Computed values

orthorhombic Na$_4$BaGdSi$_8$ in Ima2 by PBE+U => lattice constant a 10.03 Å, lattice constant b 16.98 Å, lattice constant c 7.972 Å
rhombohedral Cu$_3$FeSi$_4$ in R3, at 5 GPa by PBE => lattice constant a 6.673 Å, lattice constant c 7.515 Å, density 6.169 g/cm³, mean distance to the nearest neighbour 2.398 Å, shortest distance from Fe to its first shell of neighbours 2.362 Å, longest distance from Fe to its first shell of neighbours 2.821 Å